Simulation summary

Q: What does DFT-HSE06 give for tungsten at a substitutional site in Si (elemental silicon) (chemical potentials referenced to the elemental phases) (remark: a hybrid suits this metal reservoir poorly; not checked against measurements)?
A: The defect formation enthalpy with the Fermi energy at midgap is 3.84 eV, the ground-state defect charge for E<sub>F</sub> − E<sub>V</sub> = E<sub>g</sub>/2 is 0.00 e, the ΔE<sub>f</sub>(q = 0) with the Fermi energy at the VBM is 3.84 eV and the ΔE<sub>f</sub>(q = -1) with the Fermi energy at the VBM is 4.92 eV.

Q: What does rev-vdW-DF2 with HSE06 band edges give for Gd on Zr's site in HfZrO4 (P21) (an ordered alloy, with the pure elements as reservoirs) (remark: the guest's 4f shell is frozen; not checked against measurements)?
A: The defect formation enthalpy with the Fermi energy at midgap is 0.85 eV and the ground-state defect charge for E<sub>F</sub> − E<sub>V</sub> = E<sub>g</sub>/2 is -1 e.

Task: estimate the r2SCAN+rVV10 with HSE06 band edges result for a sulfur-on-selenium substitution in GeAsSe (Pnna) (chemical potentials referenced to the elemental phases) (remark: not checked against measurements).
Answer: defect formation enthalpy with the Fermi energy at midgap -0.14 eV and ground-state defect charge for E<sub>F</sub> − E<sub>V</sub> = E<sub>g</sub>/2 0.00 e

Task: estimate the rev-vdW-DF2 with HSE06 band edges result for a titanium-on-silicon substitution in alpha-trisilicon tetranitride (Wyckoff 6c, CN = 4 (N), d<sub>avg</sub> = 1.74 Å, μ<sub>i</sub> = μ<sub>i</sub>(elemental phase)) (remark: not checked against measurements).
Answer: defect formation enthalpy with the Fermi energy at midgap 0.13 eV and ground-state defect charge for E<sub>F</sub> − E<sub>V</sub> = E<sub>g</sub>/2 0.00 e

Q: What does rev-vdW-DF2 with HSE06 band edges give for a sulfur-on-oxygen substitution in cubic strontium titanium oxide (chemical potentials referenced to the elemental phases) (remark: not checked against measurements)?
A: The defect formation enthalpy with the Fermi energy at midgap is 4.49 eV and the ground-state defect charge for E<sub>F</sub> − E<sub>V</sub> = E<sub>g</sub>/2 is 0.00 e.

Task: estimate the rev-vdW-DF2 with HSE06 band edges result for a zirconium-on-tungsten substitution in 2H-tungsten(IV) selenide (chemical potentials referenced to the elemental phases) (remark: not checked against measurements).
Answer: defect formation enthalpy with the Fermi energy at midgap -1.53 eV and ground-state defect charge for E<sub>F</sub> − E<sub>V</sub> = E<sub>g</sub>/2 -2 e

Q: What does rev-vdW-DF2 with HSE06 band edges give for interstitial aluminum in ZnO (zinc monoxide) (chemical potentials referenced to the elemental phases) (remark: a lower state may be missing; an unsure finite-size correction; not checked against measurements)?
A: The defect formation enthalpy with the Fermi energy at midgap is -2.29 eV and the ground-state defect charge for E<sub>F</sub> − E<sub>V</sub> = E<sub>g</sub>/2 is 3 e.

Task: estimate the r2SCAN with HSE06 band edges result for a tin-on-barium substitution in tetragonal barium titanium oxide (chemical potentials referenced to the elemental phases) (remark: the perfect host is probably unstable at 0 K; not checked against measurements).
Answer: defect formation enthalpy with the Fermi energy at midgap 4.70 eV and ground-state defect charge for E<sub>F</sub> − E<sub>V</sub> = E<sub>g</sub>/2 1 e